{"compound": "cadmium telluride (CdTe)", "space_group": "F-43m, cubic", "system": "uniaxial strain εzz, z ⊥ (110), εxx = εyy = εxy = 0", "method": "r²SCAN", "small-strain longitudinal modulus [GPa]": 63}
{"compound": "germanium telluride (GeTe)", "space_group": "R3m, rhombohedral", "system": "polar rhombohedral structure, in uniaxial strain normal to (11-20), lateral lattice held", "method": "r²SCAN", "small-strain longitudinal modulus [GPa]": 92}